Computed values

DFT (r2SCAN) gives an As dangling bond (backed by one Al, one Ga and one In) with added NH2 near the interface of Al2O3 on As-terminated In0.5Ga0.5As(001) (1.1 Å deep in In0.5Ga0.5As, interface 1, top As-terminated In0.5Ga0.5As(001)/Al2O3 interface) (remark: one site in one model; shallow levels aren't counted; a lower structure may be missing; the passivant also bonds to other atoms) a thermodynamically stable charge state for all Fermi levels in the In0.5Ga0.5As gap of 0.00 e.